First-principles data

Crystal  System  Theory  Remark  Ground-state IAO charge of O [e]
HfO2/nitrided SiO2/Si(001)  O atom (bonded to 2 Si at 1.61 to 1.69 Å with an angle of 133°; 1.6 Å from the defect's centre; at the Si/SiO2 interface at the channel's upper face) at a Si dangling bond (backed by two Si and one O) (charge +1; 0.9 Å into the Si from the Si/SiO2 interface at the channel's upper face) in a stack  HSE06  one small model of the interface  -0.85